Formula & Symmetry & System & Functional & Remark & E$_{vac}$ − E$_F$ [eV] \\
\hline
SrMgLaIn & P4mm, tetragonal & (110)-oriented surface, thickness t = 5.6 Å & PBEsol & - & 2.77 \\
Sc$_3$As$_2$S & - & (010)-cut slab, ≈8 Å thick, Sc → La substitution at the outermost Sc sites & BEEF-vdW & - & 4.08 \\
V11Ir & Immm & (001) surface, 18.7 Å film & HSE06 & - & 4.95 \\
Pd$_5$BiSe$_2$ & I4/mmm, tetragonal & two-dimensional (2D) nanosheet, 1L & r2SCAN+SOC & - & 4.83 \\
Sr$_4$RhPt & C2/c, monoclinic & (001)-oriented surface, thickness t = 11.1 Å & vdW-DF2 & - & 3.01 \\
Hf$_3$Zr$_3$GaSb$_2$ & P$\bar{6}$2m, hexagonal & (10$\bar{1}$0)-oriented surface, thickness t = 19.5 Å & GAM & - & 3.56 \\
LaY$_5$Sb$_6$ & C2/m, monoclinic & (010)-oriented surface, thickness t = 19.6 Å & r2SCAN+rVV10 & - & 4.10 \\
RhPd$_4$Ni$_4$ & I4/mmm, tetragonal & (100)-oriented surface, thickness t = 7.9 Å & r2SCAN & - & 4.52 \\
LaPdIn2 & - & (001) film, about 11 Å thick, with Cd for the outermost In & rev-vdW-DF2 & - & 3.99 \\
Ni$_2$Cu$_2$Al$_3$ & R3m, rhombohedral & (11$\bar{2}$0)-oriented surface, thickness t = 5.4 Å & AM05 & - & 4.14 \\
Mo$_4$Rh$_5$Zn & P4/mmm, tetragonal & (101)-oriented surface, thickness t = 10.8 Å & r2SCAN & - & 4.19 \\
Mn$_2$FeGa & - & (110)-cut slab, roughly 8 angstroms thick & PBEsol & doubtful & 4.70 \\
Mg$_3$La$_3$Pd$_2$In & P$\bar{6}$2m, hexagonal & (10$\bar{1}$0)-oriented surface, thickness t = 19.6 Å & r2SCAN & - & 2.78 \\
Ca$_2$MgIn$_6$ & P$\bar{3}$m1, trigonal & (11$\bar{2}$0)-oriented surface, thickness t = 9.6 Å & rev-vdW-DF2 & - & 4.04 \\
Nb$_6$Mo$_5$Mn & Immm, orthorhombic & (001)-oriented surface, thickness t = 20.2 Å & HSE06 & - & 4.60 \\
Fe2CoNi3 & P-3m1 & (10-10) surface, 6.4 Å film & r2SCAN & - & 4.53 \\
Hf$_3$Co$_2$NiSi$_3$ & P3m1, trigonal & (11$\bar{2}$0)-oriented surface, thickness t = 5.9 Å & r2SCAN & - & 4.14 \\
MgVGe & P4/nmm, tetragonal & (100)-oriented surface, thickness t = 7.6 Å & AM05 & - & 3.86 \\
La4N2O & - & (11-20) film, about 9 Å thick (on the ordered crystal's own axes) & PBEsol & - & 2.55 \\
vanadium(II) oxide & P4/nmm, tetragonal & (100)-oriented surface, thickness t = 9.8 Å & r2SCAN-L & - & 3.21 \\
CaMg4La5 & P4/mmm & (110) surface, 11.1 Å film & PBEsol & - & 3.13 \\
Hf$_2$CuGe & - & (010)-cut slab, thickness t ≈ 8 Å (ordered-cell indices), Ni substitution at the outermost Cu sites & HSE06 & - & 3.80 \\
CrTi2Te4 & - & (110) film, about 7 Å thick (on the ordered crystal's own axes), with Se for the outermost Te & r2SCAN & doubtful & 4.80 \\
TiCoAl & P6$_3$/mmc, hexagonal & (10$\bar{1}$0)-oriented surface, thickness t = 7.2 Å & HSE06 & - & 3.22 \\
cubic dizirconium carbide & Fd$\bar{3}$m, cubic & (001)-oriented surface, thickness t = 7.0 Å & r2SCAN+SOC & - & 3.53 \\
ZrPd$_2$Zn$_2$ & P4/mbm, tetragonal & (101)-oriented surface, thickness t = 10.6 Å & r2SCAN+SOC & - & 4.01 \\
PtAu3In2 & C2/m & (100) surface, 6.3 Å film & LDA & - & 4.57 \\
RhNiCuGa & F$\bar{4}$3m, cubic & (110)-oriented surface, thickness t = 10.2 Å & HISS & - & 4.85 \\
YPdAuAg & I$\bar{4}$m2, tetragonal & (100)-oriented surface, thickness t = 6.2 Å & MS1 & - & 3.76 \\
Co$_2$Pt & I4/mmm, tetragonal & (110)-oriented surface, thickness t = 7.4 Å & HSE06 & - & 4.66 \\
VMo & P4/nmm & (110) surface, 10.8 Å film & PBEsol & - & 4.71 \\
Ni4Si & I4/m & (110) surface, 11.5 Å film & r2SCAN & - & 4.50 \\